Calculated properties

DD-r2SCAN predicts that the hydrogen-carbon pair (Hᵢ–C_Si) in alpha-quartz silicon(IV) oxide (total magnetic moment 0 μB for q = +1 and 1 μB for q = 0, metastable configuration at q = +1) (remark: it has rearranged away from the named sites; one charge is never the lowest (negative U); other motions may carry the capture; one vibration describes it poorly; such barriers missed their lab check, and real ones can be far lower) has a Marcus barrier for conduction-band electron capture by the +1 charge state of 0.22 eV. hybrid DFT (HSE06) gives arsenic on the boron site (As_B) in c-boron monoarsenide (total spin moment of 1 μB in the +1 charge state and 0 μB in the 0 charge state) (remark: such barriers missed their lab check, and real ones can be far lower) a Marcus barrier for conduction-band electron capture by the +1 charge state of 1.00 eV. HISS gives silver incorporated on the gallium sublattice (Ag_Ga) in zinc-blende gallium monophosphide (total spin moment of 2 μB in the 0 charge state and 1 μB in the -1 charge state) (remark: the spin is unsure; such barriers missed their lab check, and real ones can be far lower) a Marcus barrier for hole capture in charge state -1 of 0.27 eV. hybrid DFT (HSE06) predicts that a defect pair of a carbon-site vacancy and vanadium incorporated on the silicon sublattice in 4H-carborundum (on the hexagonal C and hexagonal Si sites, net moment 2 μB at charge +1 and 1 μB at charge 0) (remark: the spin is unsure; the carrier changes its orbital on the way; such barriers missed their lab check, and real ones can be far lower) has a Marcus barrier for conduction-band electron capture by the +1 charge state of 0.63 eV, a classical hole capture barrier at charge 0 from the configuration coordinate diagram of 0.48 eV and a Marcus barrier for hole capture in charge state 0 of 0.45 eV. HISS gives interstitial O in beta-Ga2O3 [C2/m] (net spin 0 μB at charge 0 and 1 μB at charge -1, in a metastable form at charge 0) (remark: a lower electronic state was found; one charge is never the lowest (negative U); one vibration describes it poorly; from an extrapolated curve; such barriers missed their lab check, and real ones can be far lower) a Marcus barrier for conduction-band electron capture by the 0 charge state of 0.63 eV. DFT (r2SCAN) gives Pt on Zr's site in monoclinic ZrO2 [P21/c] (net spin 1 μB at charge -3 and 0 μB at charge -4, in a metastable form at charge -4) (remark: one charge is never the lowest (negative U); it has rearranged away from the named sites; from an extrapolated curve; such barriers missed their lab check, and real ones can be far lower) a Marcus barrier for conduction-band electron capture by the -3 charge state of 0.19 eV. DD-r2SCAN gives the tungsten-silicon pair (W_Hf–Si_Hf) in monoclinic hafnium dioxide (total magnetic moment 1 μB for q = +1 and 2 μB for q = 0, metastable configuration at q = 0) (remark: such barriers missed their lab check, and real ones can be far lower) a Marcus barrier for conduction-band electron capture by the +1 charge state of 0.37 eV. DFT (r2SCAN) predicts that Be on Ga's site next to a vacancy of Ga in wurtzite GaN [P63mc] (net spin 2 μB at charge -2 and 1 μB at charge -3) (remark: the pair isn't bound at some charges; such barriers missed their lab check, and real ones can be far lower) has a Marcus barrier for conduction-band electron capture by the -2 charge state of 0.05 eV.